## a-HfO2 with 6.7 OH/nm², etch step HCl(g) → Cl (on 1 Hf) + H (on 1 O) (HCl splitting its H-Cl bond, starting over Hf and O), 1.19 nm² surface cell
r2SCAN+rVV10 results
remark: not checked against measurements; no saddle was found; one patch of a glass that a learned potential made; the barrier from the intact adsorbed state is unknown
forward activation energy, relative to the initial state (IS): 0.00 eV

## low-density non-crystalline InGaZnO4 (mass density 5.53 g/cm³), Ga atom (bonded to 4 O; 3.48 Å from the defect) at an O vacancy holding one H (charge +1; as H on metal; the missing O was bonded to 2 In and 1 Ga; nearest metals Ga at 2.0 Å, In at 2.1 Å, In at 2.7 Å, Ga at 3.0 Å and Zn at 3.3 Å)
LAK on r2SCAN geometries results
remark: such values missed their lab check; a learned potential made the glass
⁷¹Ga C_Q: 21.9 MHz

## the gas-phase reaction GaMe3(thf) → GaMe3 + THF, thf: tetrahydrofuran
CCSD(T)//PBE0-D3(BJ) results
bond dissociation energy at 298 K (as an enthalpy): 64.5 kJ/mol

## amorphous Al2O3 with 7.2 OH per nm², reaction O-H* + HfCl4 → O-HfCl3* + HCl at a full inhibitor layer of bis(dimethylamino)dimethylsilane (bound by SiMe2(NMe2)2 + H* → SiC4H12N* + C2H7N; 1.8 per nm²), 1.11 nm² cell
r2SCAN+rVV10 results
remark: not checked against measurements; a lower path may exist; from a constrained structure, not a true saddle; one patch of a glass that a learned potential made; the slab has a lower form; the top may be a constrained point on the way into the layer
TS energy relative to separated reactants: -0.33 eV
ETS(inhibited) − ETS(uninhibited), each at its best site: 1.36 eV

## CHCHCC* dissociation to CHCHC* + C* on β-Mo2N(001) (Mo/N termination)
harmonic transition-state theory on rev-vdW-DF2 results
remark: this method missed its lab check on barriers; a much lower path may exist
decadic logarithm of the forward rate coefficient in s⁻¹ at 200 °C: -0.2
decadic logarithm of the forward rate coefficient in s⁻¹ at 300 °C: 2.0
decadic logarithm of the forward rate coefficient in s⁻¹ at 400 °C: 3.7
log10 of the site-normalized backward rate constant in s⁻¹ at unit coverages, 300 °C: -1.4

## C interstitial near SiO2 on polar-face 4H-SiC, Δz = 0.5 Å into 4H-SiC from interface 1 (SiO2 on the (0001) Si face), bonded to 2 C + 1 Si when q = +2 and to 1 C + 3 Si when q = -2
TASK results
remark: one site in one model; one charge is only metastable; a lower state of another sort isn't counted; its depth differs with its charge; the same calculation in HSE06 missed its lab check
-1/-2 CTL referenced to the 4H-SiC VBM: 2.98 eV

## gaseous InEt2Cl, name: chlorodiethylindium
ωB97X-D3(BJ) results
vibrational zero-point energy: 3.569 eV

## Si–N bond cleavage in the silicon nitride cluster model Si(NH2)2(OH)-NHSiH3 by F⁻ with NH4⁺ in aqueous solution, 3 more waters included explicitly, 1 mol dm⁻³ etchant with its components already associated, proceeds associatively
ωB97M-V/SMD//B3LYP-D4 results
remark: this method missed its lab check; probably overstates the barrier, as another protonated group would leave first; ωB97M-V's Si-N barriers are far below those from measured etch rates
ΔE‡_elec(gas) contribution to ΔG‡ (25 °C): 89.5 kJ/mol
solvation contribution to the Gibbs free energy of activation (implicit solvent, 25 °C): -21.0 kJ/mol
vibrational zero-point term in the activation Gibbs energy at T = 25 °C: -13.0 kJ/mol
thermal enthalpy correction to ΔG‡ (excluding ZPE) at 25 °C: -0.4 kJ/mol
entropic contribution (−TΔS‡) to the Gibbs free energy of activation at 25 °C: 0.8 kJ/mol

## hexagonal zinc oxide (ZnO) in #186, (0001) intrinsic stacking fault with ...ABABCBCB... stacking, normal strain of +3% across the plane (positive = tensile), σ⊥ held at the resulting value and its work included, one per 51 Å in a periodic cell
TASK on r2SCAN geometries results
remark: not checked against measurements
calculated band gap of the unfaulted crystal: 2.152 eV

## zinc-blende GaAs in #216, P at the Ga position, net charge +2 e
HSE06 (partly with r2SCAN force constants) + T-matrix results
remark: not checked against measurements; the defect's scattering is probably a little low; a weak resonance can come from the cell's size
resonance frequency for phonon scattering: 3.6 THz

## the Σ11 (332)[1-10] symmetric tilt grain boundary in fcc Al
r2SCAN meta-GGA results
minimum Al-Al distance: 2.66 Å

## the gas-phase dissociation OsOCl → OsCl + O
CCSD(T)//ωB97X-D3(BJ) results
remark: not checked against measurements; some of this molecule's thresholds have a large triples correction
BDE at 0 K: 6.13 eV